Calculated properties

We ran DFT (LDA) on TiO2:Al (rutile, 2 Al_Ti + 1 V_O in 8 f.u.) (most energetically favorable configuration examined, (101) film epitaxially constrained to the MoO2 lattice, symmetry P1) (remark: not checked against measurements) and found that its computed band gap is 2.19 eV.

We ran HSE06 on r²SCAN+rVV10 geometries on polar orthorhombic ZrO2 (space group 29) with cation-site Mg at 3.12% and compensating O vacancies on 1.56% of the O sublattice (Zr31MgO63 SQS supercell, one configuration, matched to the polar phase's (001) plane at -1% biaxial strain, own lowest-energy orientation) (remark: not checked against measurements) and found that its computed band gap (counting any defect levels) is 5.16 eV.